Calculated properties

| compound | system | theory | height of In relative to the top atomic plane of the clean surface [Å] | off-site displacement of In [Å] | nearest-neighbor In–Ni distance [Å] | Bader charge on In [e] | maximum host-atom displacement [Å] |
|---|---|---|---|---|---|---|---|
| In_Si in δ-Ni2Si(100) (Ni termination, depth 3.5 Å) | lattice constants ordered b < a < c | rev-vdW-DF2 | -3.46 | 0.07 | 2.45 | 0.43 | 0.31 |